DFT results

Crystal; Space group; System; Theory; Remark; Result
amorphous SiO2 with 4.1 OH per nm²; -; "etch step (*O)Si(OH)3 + H2O(g) + H2O(g) → *OH + H2O(g) + Si(OH)4(g) (H2O breaking the last Si-O back bond, with a second H2O as the proton's relay; once the site has reacted with 2 H2O), at the Si that starts bonded to O at 1.61, O at 1.61, O at 1.63 and O at 1.65 Å, whose 1.63 Å bond breaks, 1.45 nm² cell"; HSE06-D3(BJ)//r2SCAN+rVV10 with a ωB97M-V cluster correction; "not checked against measurements; one patch of a glass that a learned potential made; one site of one small amorphous model; the surface is metastable, as it has a lower form"; "co-adsorption energy of both molecules before reaction (negative if bound) -1.33 eV; reaction energy (from the separated reactants to the separated products) 0.73 eV; reaction energy (from the separated reactants to the adsorbed products, before desorption) -0.76 eV; desorption energy of both gaseous products 1.49 eV"
a-InGaZnO (In:Ga:Zn = 1:1:4); -; "Zn atom (neighbours O at 1.97, 1.98, 1.99 and 2.01 Å; nearest metal Ga at 2.83 Å; 5.25 Å from the defect) at an O vacancy holding one H (charge 0; as H on metal; the missing O was bonded to 4 Zn; nearest metals Zn at 1.5 Å, Zn at 2.3 Å, Zn at 2.9 Å, Zn at 3.1 Å and Zn at 3.2 Å)"; LAK on r2SCAN geometries; "a learned potential made the glass; it may ionize in a larger cell; this form is never the stable one in HSE06"; "net s spin on the atom (in its PAW sphere) 0.006 electrons; net p spin on the atom (in its PAW sphere) 0.003 electrons; net d spin on the atom (in its PAW sphere) 0.000 electrons"
bare TiN(100) slab; -; "bis(ethylcyclopentadienyl)ruthenium adsorbed on a full inhibitor layer of acetylacetone (enol) (bound by Hacac → C5H7O2* + ½ H2; 3.4 per nm²), 1.78 nm² periodic slab, gas held at 10 Pa"; transition-state theory on rev-vdW-DF2//r2SCAN+rVV10; "not checked against measurements; its electronic state is in doubt; with estimated vibrations"; log10 of the equilibrium fractional coverage by the intact molecule, ignoring reactions (250 °C) -10.1
the gas-phase reaction Al(Me-amd)I2 → AlI2 + Me-amd; -; Me-amd: N,N'-dimethylacetamidinate; optB88-vdW//PBE0-D3(BJ); not checked against measurements; reaction enthalpy at 298 K 459.8 kJ/mol
oxygen vacancy with incorporated hydrogen near the interface between amorphous HfO2 and the amorphous In3GaZn2O8 beneath it; -; 1.2 angstroms inside the In3GaZn2O8 (amorphous) from interface 1; TASK; "one site in one model; shallow levels aren't counted; the passivant doesn't stay bonded at the defect; a nearby site is lower; a lower state of another sort isn't counted; includes a wider rearrangement of the stack; its depth differs with its charge"; "stable charge with the Fermi level at the VBM of amorphous In3GaZn2O8 3 e; stable charge with the Fermi level at the CBM of amorphous In3GaZn2O8 1 e"
amorphous GaZnO_x (Ga/Zn = 2/1); -; "Zn atom (neighbours O at 1.82 and 1.92 Å; H at 1.58 Å; nearest metal Zn at 2.78 Å; 1.58 Å from the defect) at interstitial H (charge -1; as H on metal; nearest metals Zn at 1.6 Å, Zn at 1.7 Å, Zn at 2.4 Å, Zn at 2.8 Å and Ga at 3.5 Å)"; r2SCAN ΔSCF; "not checked against measurements; a learned potential made the glass; usually not the lowest form at this charge; includes a lasting rearrangement of the glass; without the cell's charged background, about 0.2 eV higher per unit of positive charge"; core-level Zn 2p binding-energy shift (relative to its element's mean in the defect-free film) 0.24 eV
AlCl2* → AlCl* + Cl* on Mo(111); -; -; RPBE//rev-vdW-DF2; -; activation barrier from the adsorbed reactant 0.12 eV
clean Cu(111) surface versus an a-SiO2 surface with 4.1 OH groups per nm²; -; "initial uptake of (cyclopentadienyl)tris(dimethylamido)hafnium after the inhibitor butanethiol (100 Pa; a full layer wherever it stays), p_precursor = 10 Pa"; transition-state theory on r2SCAN+rVV10 (no better than guessing on published processes); "this method missed its lab check on sticking probabilities; first steps on ideal surfaces, not a film's selectivity; one patch of a glass that a learned potential made; the slab has a lower form; this approach missed its lab check on selectivity; uptake on Cu(111) is rough"; "log10 of the uptake rate on Cu(111) over that on SiO2 (150 °C) -43.1; log10 of the uptake rate on Cu(111) over that on SiO2 (250 °C) -36.7"
H atom transfer from adsorbed Ti(CH3) to the Al-terminated Al3Ti(110) surface, leaving Ti(CH2)*; -; -; harmonic transition-state theory on optB88-vdW//rev-vdW-DF2; "the same calculation in rev-vdW-DF2 missed its lab check on barriers; the program warned about an electronic state; the barrier may be too low, as DFT didn't follow the whole path"; log10 of the backward rate constant in s⁻¹ (300 °C, per site at unit coverages) 7.8
lone Au adatom on the bare (001) facet of tetragonal W2N (isotypic with β-Mo2N); -; unreacted adsorbed state; r2SCAN+rVV10; "this method missed its lab check; the slab's magnetism may be an artefact; the surface is metastable, as it has a lower form"; binding energy against the free atom (positive if bound) 4.22 eV
Ga2O3 in the amorphous state; -; "O atom (bonded to 3 Ga; 3.54 Å from the defect) at interstitial H (charge -1; as H on metal; nearest metals Ga at 1.5 Å, Ga at 2.9 Å, Ga at 2.9 Å, Ga at 3.0 Å and Ga at 3.3 Å)"; r2SCAN; "not checked against measurements; a learned potential made the glass; usually not the lowest form at this charge; without the cell's charged background, about 0.2 eV higher per unit of positive charge; with the core hole its sign may differ"; "initial-state O 1s binding-energy shift (relative to its element's mean in the defect-free film) 0.22 eV; initial-state O 1s binding-energy shift (relative to the same atom without the defect) -0.07 eV"
a-Al2O3 (7.2 OH/nm²); -; reaction acetone → acetone* (bound by its C and its O), 1.11 nm² periodic slab, gas held at 10 Pa; transition-state theory on rev-vdW-DF2//r2SCAN+rVV10; "this method missed its lab check on sticking probabilities; a lower path may exist; one patch of a glass that a learned potential made; the slab has a lower form"; log10 of the reverse rate constant in s⁻¹ (250 °C) 6.6
Si dangling bond bonded to two O atoms and one Si atom near the interface between SiO2 and Si(001) in model 2; -; 0.9 Å into the amorphous SiO2 from interface 1, total charge 0, reaction: Si• + H2 → Si-H + H; r2SCAN; "one path at one site in one model; the end is hardly a minimum; the same calculation in HSE06 missed its lab check"; energy of the final state relative to the neutral dangling bond alone and H2 in the gas 0.84 eV
gas-phase dissociative electron attachment e⁻ + Sn(SiMe3)Cl3 → SnCl3 + SiMe3⁻; -; -; B2GP-PLYP-D3(BJ)//ωB97X-D3(BJ); not checked against measurements; thermochemical threshold energy at 0 K 2.42 eV
Cu adatom on Al/Cu-terminated D513 Cu2Al3(10-10); -; without reconstruction, thermodynamically most stable termination; r2SCAN; "not checked against measurements; its lowest form is Cu on Al's site plus Al adatom; a lower form of the defect may exist; this ideal face wouldn't be stable in equilibrium"; "Vineyard attempt frequency (along [010]) 3.6 THz; magnitude of the saddle's imaginary frequency (along [010]) 0.9 THz"
the reaction cyclo[C(CH2CH2)CHCHCHCH]* + O* → cyclo[C(CHCH2)CHCHCHCH]* + OH* on Ru(10-11); -; -; harmonic transition-state theory on rev-vdW-DF2; "this method missed its lab check on barriers; only an estimate, as no saddle converged"; "log10 of the forward rate constant in s⁻¹ (200 °C, per site at unit coverages) 2.6; log10 of the forward rate constant in s⁻¹ (300 °C, per site at unit coverages) 4.4; log10 of the forward rate constant in s⁻¹ (400 °C, per site at unit coverages) 5.8; log10 of the backward rate constant in s⁻¹ (300 °C, per site at unit coverages) 2.5"
cleavage of the Ge–Si bond by HF in water for the Ge(GeH3)(SiH3)(OH)-SiH3 cluster model of SiGe; -; adduct-free direct alternative to the lowest reaction path identified, at 1 M etchant with 3 more explicit waters; PBE0-D3(BJ)/SMD//B3LYP-D4; "this method missed its lab check; ωB97M-V's barriers for Ge and SiGe are far above those from measured etch rates"; Gibbs energy barrier at 25 °C (largest rise from the reactants or any minimum reached first) 157.7 kJ/mol
a-InGaZnO4 cooled at a rate of 3 × 10¹² K/s; -; "O atom (bonded to 2 Ga and 2 Zn; 2.49 Å from the defect) at an O vacancy holding one H (charge -1; as H on metal; the missing O was bonded to 2 Ga and 1 Zn; nearest metals Ga at 1.6 Å, Zn at 1.7 Å, Ga at 2.1 Å, Ga at 3.1 Å and Zn at 3.5 Å)"; HSE06 on r2SCAN geometries; "such values missed their lab check; a learned potential made the glass; it may ionize in a larger cell; metals trap two of the electrons, and in HSE06 such forms are almost never as stable as charge +1"; quadrupole coupling C_Q of ¹⁷O 3.71 MHz
F atom transfer from adsorbed RuF2 to the Al-terminated RuAl(100) surface, leaving RuF*; -; -; harmonic transition-state theory on rev-vdW-DF2; "this method missed its lab check on barriers; the barrier may be too low, as DFT didn't follow the whole path; an earlier saddle may be higher"; "log10 of the forward rate constant in s⁻¹ (200 °C) 11.2; log10 of the forward rate constant in s⁻¹ (300 °C) 11.6; log10 of the forward rate constant in s⁻¹ (400 °C) 11.8; log10 of the backward rate constant in s⁻¹ (300 °C, per site at unit coverages) 7.1"
gaseous Ta(NtBu)(NH2); -; name: amido(tert-butylimido)tantalum; ωB97M-V//ωB97X-D3(BJ); "not checked against measurements; spin-contaminated"; anion vertical detachment energy 1.21 eV
InP; -; In vacancy, ground-state configuration in each charge state; DD-r2SCAN; -; "relaxation volume (charge -2, Fermi level at the valence band top) -15.9 Å³; relaxation volume (charge -2, Fermi level at the conduction band bottom) -44.0 Å³; slope of the formation energy with tensile biaxial strain in the (001) plane (charge -2, Fermi level at the valence band top) 64 meV/%; slope of the formation energy with tensile strain under uniaxial stress along [110] (charge -2, Fermi level at the valence band top, minimum over orientations) 18 meV/%; slope of the formation energy with tensile strain under uniaxial stress along [110] (charge -2, Fermi level at the valence band top, maximum over orientations) 46 meV/%"
grain boundary diffusion of Zn along the Σ5 (310)[001] symmetric tilt grain boundary in fcc Cu; -; -; r2SCAN; this method missed its lab check; "energy of the substitutional Zn above the most stable state of Zn there 0.00 eV; energy of the pair of substitutional Zn and a vacancy on Cu sites above the most stable state of Zn there 0.62 eV; energy of the Zn interstitial or interstitialcy above the most stable state of Zn there 0.30 eV"
Ge/Ti co-substituted Pca2₁ Hf0.5Zr0.5O2 (Ge on 6.25% of cation sites, Ti on 6.25% of cation sites); -; no applied stress, one SQS realization with cell contents Hf14Zr14Ge2Ti2O64; r2SCAN+rVV10; -; "effective coordination number of Ti 5.7; mean bond length of Ti 1.993 Å; effective coordination number of O 3.2; mean bond length of O 2.097 Å"
reaction of gaseous NbBr5 with 13/2 SiH2I2(g) to give solid NbSi2, 5/4 SiBr4(g), 13/4 SiI4(g) and 13/2 H2(g); -; -; rev-vdW-DF2; this method missed its lab check, putting depositions too far uphill; "electronic reaction energy -2.10 eV; reaction free energy with each gas at 1 bar (200 °C) -3.35 eV; reaction free energy with each gas at 1 bar (300 °C) -3.57 eV; reaction free energy with each gas at 1 bar (400 °C) -3.80 eV"
Ge in place of one Pd atom 2.3 Å below the Pd(111) surface; -; -; r2SCAN+rVV10 on rescaled rev-vdW-DF2 geometries; the same calculation in rev-vdW-DF2 missed its lab check on pure metals; "substitution energy (Ge taken from solid Ge, Pd returned to solid Pd) -1.82 eV; segregation energy (from the like site 4.5 Å deep, negative if this site is favored) -0.06 eV"
a-InGaZnO (In:Ga:Zn = 2:2:1); -; "Ga atom (bonded to 5 O; 2.84 Å from the defect) at interstitial H (charge -1; as a hydroxyl; nearest metals Zn at 2.3 Å, Zn at 2.4 Å, Ga at 2.7 Å, Zn at 2.7 Å and Ga at 2.7 Å)"; r2SCAN; "not checked against measurements; a learned potential made the glass; the structure isn't a minimum in HSE06; metals trap two of the electrons, and in HSE06 such forms are almost never as stable as charge +1; without the cell's charged background, about 0.2 eV higher per unit of positive charge; with the core hole its sign may differ"; "initial-state Ga 1s binding-energy shift (relative to its element's mean in the defect-free film) -0.03 eV; initial-state Ga 1s binding-energy shift (relative to the same atom without the defect) 0.04 eV"
perovskite-type SrTiO3 in which barium replaces 4 of the strontium atoms in 8 formula units; -; one quasi-random cell, (001) film clamped to the lattice of SrVO3, space group P42mc, pseudocubic axes a ≤ b; r2SCAN+rVV10; "not checked against measurements; for one orientation of the dopants; omits the quantum motion that keeps real SrTiO3 non-polar; includes local shifts around the defects"; "mean polar displacement of Ti along a 0.000 Å; mean polar displacement of Ti along b 0.000 Å; mean polar displacement of Ti along c 0.254 Å"
unsupported 5-cation-layer (111) slab cleaved from ferroelectric o-Hf0.5Zr0.5O2 (Pca21); -; polar c axis, alternating Hf and Zr planes, 1 O adsorbed as peroxide on each surface per 45 Å² cell; r2SCAN on r2SCAN+rVV10 geometries; "not checked against measurements; includes the effect of the field from its faces' net charge"; "excess energy per surface area (mean of both faces, relative to the crystal and free O2 at 0 K) 1.477 J/m²; energy relative to the bulk monoclinic (P21/c) phase and free O2 at 0 K 473.1 meV per cation; energy change from the bare film (per O added as a peroxide, taking up O2, negative if favorable) 0.180 eV"
fluorinated monoclinic HfO2(-111), with 18.3 F per nm²; -; "surface Hf atom (bonded to 3 F and 4 O; 2.7 Å below the surface's top heavy atom; one of 3 alike)"; r2SCAN ΔSCF on r2SCAN+rVV10 geometries; "its lab check passed, but had no case like this; the surface is metastable, as it has a lower form; less sure for a transition metal in a compound"; "core-level Hf 4f7/2 binding-energy shift (relative to the substrate's own line) 0.79 eV; initial-state part of the Hf 4f7/2 shift (relative to the substrate's own line) 0.58 eV; final-state (screening) part of the Hf 4f7/2 shift (relative to the substrate's own line) 0.21 eV"
gaseous AlH3(C2H4); -; name: (ethylene)trihydridoaluminium; ωB97M-V//ωB97X-D3(BJ); not checked against measurements; "vertical ionization energy 10.46 eV; adiabatic ionization energy (the cation is rearranged) 7.65 eV; adiabatic electron affinity 0.71 eV; anion vertical detachment energy 2.07 eV"
reaction Co(CH3NC(CH3)NCH2)* → Co* + CH3NC(CH3)NCH2* on Co/Si-terminated CoSi(100) precovered with 6.8 SiCl per nm²; -; A = 1.17 nm²; harmonic transition-state theory on rev-vdW-DF2; "this method missed its lab check on clean surfaces' barriers; the layer rearranges into a higher form than its reference, and a lower one may exist; an adsorbed state may be short-lived; the layer has a lower arrangement that the search missed; the saddle has no imaginary mode on a rigid slab; the layer rearranges into a lower form than its reference"; log10 of the backward rate constant in s⁻¹ (300 °C, per site at unit coverages) 7.1
bixbyite In2O3; Ia-3; As on O's site, charge +1; r2SCAN; -; "Bader charge of O (one atom 1.9 Å from the defect's centre) -1.22 e; Bader charge of In (one atom 2.4 Å from the defect's centre) 1.62 e; Bader charge of In (mean over 2 atoms 2.6 Å from the defect's centre) 1.77 e; Bader charge of O (one atom 3.0 Å from the defect's centre) -1.28 e; Bader charge of O (mean over 2 atoms 3.1 Å from the defect's centre) -1.29 e; Bader charge of In (one atom 3.2 Å from the defect's centre) 1.86 e"